Relaxed structures from a DFT study of the gas-phase reaction HfCpCl3 + Si(OH)(OSiH3)3 → Hf(OH)Cl3 + Si(OSiH3)3(cyclo[CHCHCHCHCH]); second reactant: a molecular model of a lone silanol, surface modeled: silica

They can include metastable forms and fragments. Learned potentials proposed many of the starting structures.

The reactants' complex (5 C, 3 Cl, 15 H, 1 Hf, 4 O and 4 Si atoms, singlet), relaxed in ωB97X-D3(BJ):
32
pbc="F F F"
Hf -0.062 2.174 0.383
C -1.561 1.468 -1.47
H -1.603 0.406 -1.706
C -2.375 2.141 -0.522
H -3.153 1.684 0.089
C -1.967 3.497 -0.478
H -2.374 4.267 0.175
C -0.896 3.663 -1.393
H -0.332 4.58 -1.561
C -0.649 2.409 -2.01
H 0.134 2.201 -2.739
Cl -0.966 0.539 1.931
Cl -0.055 3.839 2.069
Cl 2.197 2.796 -0.289
O 0.976 0.232 -0.28
H 1.829 0.52 -0.643
Si 0.751 -1.419 -0.099
O -0.783 -1.749 -0.428
Si -2.188 -2.156 0.343
H -2.718 -3.361 -0.342
H -3.158 -1.047 0.192
H -1.938 -2.461 1.769
O 1.196 -1.912 1.361
Si 1.647 -1.38 2.86
H 2.103 0.028 2.774
H 2.778 -2.241 3.286
H 0.524 -1.528 3.809
O 1.728 -2.057 -1.216
Si 2.548 -3.475 -1.416
H 1.642 -4.619 -1.144
H 3.023 -3.521 -2.818
H 3.702 -3.52 -0.485

The reactants' complex (5 C, 3 Cl, 15 H, 1 Hf, 4 O and 4 Si atoms, singlet), relaxed in ωB97X-D3(BJ):
32
pbc="F F F"
Hf 0.171 2.042 0.744
C -1.786 1.78 -0.764
H -1.994 0.781 -1.147
C -2.279 2.323 0.451
H -2.936 1.816 1.156
C -1.73 3.62 0.605
H -1.889 4.286 1.451
C -0.892 3.878 -0.51
H -0.289 4.772 -0.666
C -0.933 2.742 -1.359
H -0.37 2.618 -2.284
Cl -0.507 0.179 2.141
Cl 0.713 3.34 2.651
Cl 2.268 2.674 -0.323
O 0.838 0.226 -0.5
H 1.611 0.544 -0.996
Si 0.554 -1.425 -0.536
O 1.208 -1.899 -1.936
Si 1.988 -3.261 -2.449
H 3.355 -3.299 -1.873
H 1.232 -4.464 -2.02
H 2.061 -3.203 -3.927
O 1.292 -2.166 0.682
Si 2.168 -1.86 2.052
H 3.337 -2.774 2.016
H 1.351 -2.142 3.25
H 2.642 -0.455 2.035
O -1.033 -1.652 -0.542
Si -2.259 -2.141 0.453
H -3.15 -0.988 0.721
H -1.724 -2.711 1.709
H -3.018 -3.18 -0.286
